We ran r2SCAN on LaPd4Cu2 [I4/mmm] and found that its calculated band gap is 0.00 eV.